| Compound | Symmetry | Case | Theory | Remark | Result |
|---|---|---|---|---|---|
| ordered Mg0.5Zn0.5O(010) slab | #33 | MgZnO2-terminated, with MgZnO2, pattern: 2 of 2 that end so beneath, from the bulk band edges | r2SCAN | - | valence band maximum below the vacuum level 6.11 eV |
| Rh3Si4(001) slab | #62 | Si-terminated, with Rh beneath | r2SCAN | - | shift of the outer Si atoms toward the vacuum, relative to the slab midplane -0.29 Å |
| KNiPO4·H2O(110) slab | #31 | terminated by H (out of KH), with O, H, O, K (out of KH) and Ni beneath | r2SCAN+U | - | energy of filled surface states above the top of the valence band 0.22 eV; unoccupied surface-state depth (Ec − Ess) 0.80 eV; direction-averaged surface stress (tensile positive) -0.4 N/m |
| MoS1.744O0.256 | #160 | random alloy | HSE06 | - | conduction band edge near k = (0.18, 0.18, 0) relative to the VBM 1.61 eV |
| Al2Cu2SSe3 | #5 | point defect V_Cu | DD-RSH-CAM | - | trap level Et − Ev (0/−) 0.12 eV; trap depth Ec − Et (0/−) 3.09 eV |
| ullmannite-type BiIrSe(110) slab | - | terminated by half a plane of Se, with Ir beneath | r2SCAN | - | E_vac − EF 4.87 eV |
| Al2Ru3Si3 | #2 | vanadium incorporated on the Ru sublattice, on the 2i (0.04, 0.29, 0.42) site | r2SCAN with HSE06 band edges | further charges may be stable | N_unpaired (q = -2) 1; N_unpaired (q = -3) 0.00 |
| wurtzite beryllium oxide | #186 | interstitial F (F_i) diffusion, +1 charge state | HSE06 | At the highest saddle the closed shell isn't the lowest electronic state | 3D migration barrier 2.86 eV |
| Li7O6Ta | #146 | point defect Ni_Li, site 9b, x/a = 0.02, y/b = 0.73, z/c = 0.56 | r2SCAN with HSE06 band edges | - | trap level Et − Ev (0/−) 4.45 eV; trap depth Ec − Et (0/−) 1.65 eV |
| HfS3Sn | #62 | point defect Sn_S, 4c position, (x, y, z) = (0.17, 0.25, 0.49) | DD-RSH-CAM | further charges may be stable | trap level Et − Ev (+/0) 1.19 eV; trap depth Ec − Et (+/0) 0.63 eV; trap level Et − Ev (0/−) 1.25 eV; trap depth Ec − Et (0/−) 0.57 eV; trap level Et − Ev (−/2−) 1.44 eV; trap depth Ec − Et (−/2−) 0.39 eV |
| θ-alumina | #12 | Ga_Al-Ga_Al associate | HSE06 | some electrons of Ga_Al–Ga_Al(-2) may be the host's own; the host may rearrange around Ga_Al–Ga_Al(-2) | trap level Et − Ev (0/2−) 6.52 eV; trap depth Ec − Et (0/2−) 0.05 eV |
| C2H10N2O6P2Zn2 | P21/c | self-trapped electron | r2SCAN+rVV10 | - | energy gain of the trapped state over the delocalized state 0.94 eV; Ec − Et 3.12 eV; energy cost of the lattice distortion 2.18 eV |